{"formula": "ordered CoNiGe0.5Si1.5", "sg": "Pm", "case": "neutral silicon-site vacancy (VSi) (next to 4 Co, 2 Ge and 2 Ni), 32-atom cell, chemical potentials of the pure elements", "xc": "r2SCAN+rVV10+SOC", "remark": "doubtful: it includes the strain energy of another functional's geometry", "E_f [eV]": 3.2}
{"formula": "Pd3Te4", "sg": "C2/m", "xc": "r2SCAN meta-GGA", "average DOS within approximately ±0.4 eV of the Fermi level [states/eV per atom]": 0.499}
{"formula": "ordered Sr0.5Ca0.5Ni2F6", "sg": "C2/m", "xc": "r2SCAN meta-GGA", "net magnetic moment μ [μB per atom]": 0.4}
{"formula": "Mg2Pd", "sg": "I4/mcm", "case": "(100) face, film 12.6 angstroms in thickness", "xc": "mBEEF", "remark": "doubtful: it includes the strain energy of another functional's geometry", "surface formation energy [J/m²]": 1.3}
{"formula": "ordered Cd0.5Hg0.5S", "case": "slab cut parallel to the (100) plane, parent-cubic {110} orientation, with a thickness of about 10 Å", "xc": "r2SCAN meta-GGA", "computed electronic band gap [eV]": 1.2}
{"formula": "BiTe2", "sg": "C2/m", "xc": "LDA (VWN)", "computed Eg^dir [eV]": 0.251}
{"formula": "Sc2RuAgC", "sg": "P4/mmm", "case": "iron-on-ruthenium substitution (FeRu), 1 of 6 replaced", "xc": "r2SCAN meta-GGA", "a-axis lattice constant [angstrom]": 4.589, "c-axis length [angstrom]": 3.832, "average bond length at the dopant site (2 nearest neighbors) [angstrom]": 1.812, "lattice volume change on a per-atom basis [%]": -0.483}
{"formula": "Ba2PtZn2", "sg": "C2/m", "case": "palladium-on-platinum substitution (PdPt), 1 of 6 replaced", "xc": "DFT-LDA", "remark": "doubtful: it includes the strain energy of another functional's geometry", "ΔE_sub [eV]": 0.5}
{"formula": "UBiTe", "sg": "P4/nmm", "case": "(100) face, film 4.3 angstroms in thickness", "xc": "GGA-PBEsol", "surface formation energy [J/m²]": 0.7}
{"formula": "MnFe3B4", "sg": "Pmm2", "xc": "GGA-PBEsol", "average DOS within approximately ±0.4 eV of the Fermi level [states/eV per atom]": 0.695, "spin polarization near the Fermi level [%]": -35.73, "highest spin magnetic moment among all atomic sites [μ_B]": 1.562}
{"formula": "SrIrNiSb2", "case": "slab cut parallel to the (100) plane, with a thickness of about 11 Å, orientation given in the ordered crystal's own axes", "xc": "HSE06 hybrid DFT", "computed electronic band gap [eV]": 0.0}
{"formula": "MgCd2Zn4O7", "sg": "Cm", "case": "neutral Cd vacancy (site 2 of 2), 42-atom cell", "xc": "DD-r2SCANH", "computed largest eigenvalue gap in the neighborhood of the Fermi level [eV]": 2.367, "computed energy gap between occupied and unoccupied states [eV]": 0.000, "cell spin magnetic moment [μ_B]": 2, "highest spin magnetic moment among all atomic sites [μ_B]": 0.134}
{"formula": "Y3PtPd2Sn3", "sg": "P-62m", "case": "(10-10) surface, 6.4 Å film", "xc": "HSEsol", "work function Φ [eV]": 3.2}
{"formula": "Na2CrO4 (disodium chromate)", "sg": "I-42m", "case": "(100) face, film 11.0 angstroms in thickness", "xc": "optPBE-vdW", "computed electronic band gap [eV]": 2.8}
{"formula": "delafossite copper indium oxide", "sg": "R-3m", "case": "antimony-on-indium substitution (SbIn), 1 of 7 replaced", "xc": "HSE06 hybrid DFT", "computed largest eigenvalue gap in the neighborhood of the Fermi level [eV]": 2.174, "computed energy gap between occupied and unoccupied states [eV]": 2.174}
{"formula": "Ba2AuCu", "sg": "Amm2", "xc": "r2SCAN meta-GGA", "volume per atom [Å3/atom]": 33}
{"formula": "Mn5Si", "sg": "P-62m", "xc": "r2SCAN meta-GGA", "volume per atom [Å3/atom]": 11}
{"formula": "ScSn2Ge", "sg": "Cmcm", "xc": "LAK", "computed electronic band gap [eV]": 0.0}
{"formula": "CaTlInPbBr6", "sg": "R3", "xc": "TPSS", "volume per atom [Å3/atom]": 38}
{"formula": "HfTiMoNi", "sg": "P4mm", "case": "(110) face, film 9.0 angstroms in thickness", "xc": "HISS+SOC", "computed electronic band gap [eV]": 0.0}
{"formula": "Ti2RuNiGe2", "sg": "Pmn21", "xc": "PET-OMat-S (machine-learned potential)", "Hill-averaged shear modulus GH [GPa]": 64.09, "Hill-averaged Young's modulus [GPa]": 169.7, "ν_VRH": 0.324, "longitudinal wave velocity of the polycrystalline aggregate [km s⁻¹]": 5.722, "polycrystalline shear wave velocity [km s⁻¹]": 2.921, "θD^el [K]": 397.2}
{"formula": "Ni2AuIn", "sg": "I-4m2", "case": "(100) face, film 5.7 angstroms in thickness", "xc": "DFT-LDA", "computed electronic band gap [eV]": 0.0}
{"formula": "Cd2ZnSSe2", "sg": "Pm", "case": "neutral cadmium-site vacancy (VCd) (site 1 of 4), 48-site supercell", "xc": "HSE06 hybrid DFT", "computed largest eigenvalue gap in the neighborhood of the Fermi level [eV]": 1.365, "computed energy gap between occupied and unoccupied states [eV]": 0.056, "cell spin magnetic moment [μ_B]": 1.998, "highest spin magnetic moment among all atomic sites [μ_B]": 0.325}
{"formula": "MoIr3", "sg": "P63/mmc", "case": "Ca substituting for Ir, 1 in 18", "xc": "r2SCAN meta-GGA", "average DOS within approximately ±0.4 eV of the Fermi level [states/eV per atom]": 0.663}
{"formula": "Ba5CrN5", "sg": "C2/m", "case": "arsenic-on-nitrogen substitution (AsN) (site 1 of 3), 1 of 20 replaced", "xc": "PET-OMat-S (machine-learned potential)", "ΔE_sub [eV]": -0.4}
{"formula": "ordered VMoGe1.5Si2.5", "sg": "Amm2", "case": "titanium-on-vanadium substitution (Ti_V) (next to 3 Ge and 7 Si), 1 of 6 replaced", "xc": "r2SCAN meta-GGA", "average DOS within approximately ±0.4 eV of the Fermi level [states/eV per atom]": 0.335}
{"formula": "Pb2CdSe2Te", "sg": "Immm", "xc": "r2SCAN meta-GGA", "a-axis lattice constant [angstrom]": 4.340, "b [angstrom]": 6.145, "c-axis length [angstrom]": 13.00, "density [g/cm³]": 7.779, "average nearest-neighbour interatomic distance [angstrom]": 3.001, "shortest interatomic distance d_min [angstrom]": 2.915}
{"formula": "Sr2MgAl7", "sg": "P-4m2", "case": "silicon-on-aluminum substitution (SiAl) (site 3 of 5), 1 of 28 replaced", "xc": "r2SCAN+rVV10", "remark": "doubtful: it includes the strain energy of another functional's geometry", "ΔE_sub [eV]": 0.3}
{"formula": "Ba2Ir3O9", "sg": "I23", "xc": "mBEEF", "average DOS within approximately ±0.4 eV of the Fermi level [states/eV per atom]": 0.519}
{"formula": "TiPd14Sn", "sg": "P4/mmm", "case": "neutral titanium-on-palladium antisite defect (TiPd) (site 3 of 5), 32-atom cell, chemical potentials of the pure elements", "xc": "HSE06 hybrid DFT", "remark": "doubtful: it includes the strain energy of another functional's geometry", "E_f [eV]": -2.8}
{"formula": "Sr2AgB2S6", "sg": "C2/m", "xc": "PET-OMAD-S (machine-learned potential)", "enthalpy of formation [eV per atom]": -1.0}
{"formula": "ErAg2In", "sg": "Fm-3m", "case": "(110) surface, 9.7 Å film", "xc": "GGA-PBEsol", "average nearest-neighbour interatomic distance [angstrom]": 2.923, "slab thickness between the outermost nuclei [angstrom]": 7.890, "shortest interatomic distance d_min [angstrom]": 2.892}